Simulation summary

Task: estimate the r2SCAN meta-GGA result for Cr4Hf2Ge3C3 in C2/c.
Answer: DOS(EF) (with SOC) 0.46 per eV per atom

Q: What does HSE06 hybrid DFT give for TlSeS in C2?
A: The calculated band gap is 1.41 eV.